GaCl3 adsorbed on OH-terminated amorphous SiO2 (4.1 OH nm⁻²), intact molecule, surface coverage 0.69 nm^-2 by r2SCAN+rVV10 (remark: one small patch, and a learned potential made the glass; the surface is metastable, as it has a lower form) → surface distortion energy 0.27 eV, adsorbate strain energy (distortion/interaction analysis) 0.34 eV, interaction energy of the deformed adsorbate and surface -1.99 eV, E_c^nl contribution to E_ads -0.23 eV, change in zero-point energy upon adsorption 0.02 eV, harmonic wavenumber of the highest-frequency adsorbate mode 448 cm-1